| Crystal | Case | Theory | Remark | Cl-S separation at the saddle point (bond broken in the reaction) [angstrom] | Lower bound on the imaginary-mode wavenumber of the transition state [cm^-1] |
|---|---|---|---|---|---|
| bare (110) surface of rutile TiO$_{2}$ | etch step SOCl2(g) → Cl (on 1 Ti) + SOCl (on 1 O and 1 Ti) (SOCl2 breaking its S-Cl bond), simulation cell with a 1.15 nm² cross-section parallel to the surface | r2SCAN+rVV10 | sensitive to the slab's thickness | 2.46 | 162 |